When thermal atomic layer deposition of W on W(110) from WO₂Cl₂ and B₂H₆, with WO₂Cl₂ dosed first (doses: 10 Pa for 2 s then 100 Pa for 10 s, with 5 s purges) is calculated with a mean-field microkinetic model on r2SCAN+rVV10//rev-vdW-DF2 (worse than guessing on published processes) (remark: this model missed its lab check; saturation is unsure, as dense layers rebuild the surface; no growth of W, with solid B6O favoured; that may be false, as this functional puts deposition too far uphill), the net areal density of W atoms added per cycle at 100 °C is 0.00 atoms/nm².